Task: estimate the HSE06 on r²SCAN geometries result for an In atom (neighbours O at 2.05, 2.09, 2.15 and 2.40 Å; nearest metal Ga at 2.89 Å; 1.83 Å from the defect) at an O vacancy (charge +1; the missing O was bonded to 1 In and 2 Ga; nearest metals Ga at 1.7 Å, In at 1.8 Å, Ga at 2.5 Å, Zn at 3.4 Å and In at 3.4 Å) in amorphous InGaZnO4 of low density (5.53 g/cm³) (remark: a learned potential made the glass; this form is never the stable one in HSE06).
Answer: s-projected atomic spin population (PAW sphere) 0.048 electrons, p-orbital spin population in the atom's PAW sphere 0.050 electrons and d-projected spin population within the atomic PAW sphere 0.020 electrons